Within r2SCAN on r2SCAN+rVV10 geometries, a surface Ru atom (bonded to H and 9 Ru, and to C of the adsorbate; 0.1 Å above the adsorbate-free surface's top heavy atom; one of 3 alike) beside reacted Mo(C6H6)2 (split into C12H10Mo (on Ru) and 2 × H (on Ru)) on adsorbate-free Ru (0001) facet (surface coverage 0.99 nm⁻²) (remark: other products may be lower) is found to have a Bader charge on Ru in the ground state of 0.17 e, a Bader charge of Ru with the core hole (hole charge included) of -0.15 e and a difference between the highest and lowest initial-state Ru 3d5/2 shifts of like atoms of 0.07 eV.

Within r2SCAN on r2SCAN+rVV10 geometries, a surface Ru atom (bonded to 6 Al and 4 Ru, and to F of the adsorbate; level with the adsorbate-free surface's top heavy atom) beside intact adsorbed MoF6 on bare, unpassivated (110) RuAl (surface coverage 1.00 nm⁻²) (remark: partly dissociated, with a bond stretched by over 18%; at best metastable, as a reacted form is lower) is found to have a Bader charge on Ru in the ground state of -1.56 e and a Bader charge of Ru with the core hole (hole charge included) of -1.41 e.